{"compound": "cuprous phosphate (10-12) surface", "space_group": "P-3m1, no. 164", "system": "outermost layer 2 O (out of Cu₂O₂), subsurface Cu, P, half a plane of O, 2 Cu (out of Cu₂O₂) and O", "method": "r2SCAN", "outer atoms move out from slab middle (O) [Å]": 0.88}